Task: estimate the r²SCAN result for the (301) facet of Pt₈Cu in I4/mmm.
Answer: adsorption energy of C by r2SCAN 1.809 eV, adsorption energy of CH3 by r2SCAN 0.27 eV and adsorption energy of C less that of CH3 by r2SCAN 1.54 eV

Q: What does r²SCAN give for the (110) facet of CoBe in Pm3̄m (slab: large)?
A: The adsorption energy of C by r2SCAN is 1.38 eV.

Q: What does r²SCAN give for the (110) facet of CaRh₂Sn in Fm3̄m?
A: The adsorption energy of C by r2SCAN is 1.638 eV, the adsorption energy of CH3 by r2SCAN is 0.53 eV and the adsorption energy of C less that of CH3 by r2SCAN is 1.10 eV.

Q: What does r²SCAN give for Ca7Rh20B14 in Fmmm (remark: +1.96 eV and +2.00 eV on other faces)?
A: The adsorption energy of C by r2SCAN is 1.74 eV.

Q: What does r²SCAN give for the (010) facet of Ni₂RhB in Pnma (slab: large)?
A: The adsorption energy of C by r2SCAN is 2.02 eV, the adsorption energy of O by r2SCAN is -0.93 eV and the adsorption energy of C less that of O by r2SCAN is 2.948 eV.

Q: What does r²SCAN give for the (210) surface of HoPdAs in Pnma?
A: The adsorption energy of C by r2SCAN is 3.522 eV, the adsorption energy of CH3 by r2SCAN is 0.97 eV and the adsorption energy of C less that of CH3 by r2SCAN is 2.55 eV.

Q: What does r²SCAN give for the (100) surface of LuCoAl in Amm2?
A: The adsorption energy of C by r2SCAN is 1.868 eV, the adsorption energy of CH3 by r2SCAN is 0.65 eV and the adsorption energy of C less that of CH3 by r2SCAN is 1.22 eV.

Q: What does r²SCAN give for the (013) facet of Ca₃Ni₄As₄ in Immm?
A: The adsorption energy of C by r2SCAN is 3.024 eV, the adsorption energy of CH3 by r2SCAN is 0.27 eV and the adsorption energy of C less that of CH3 by r2SCAN is 2.76 eV.